1. Al$_3$Sc [Pm$\bar{3}$m], randomly distributed Ir_Al substitutional defects, 12.0 per 100 lattice sites, or 16% of the Al sites: r2SCAN on PBEsol geometries g(E$_F$), electronic density of states per atom at the Fermi level 0.39 states/(eV atom)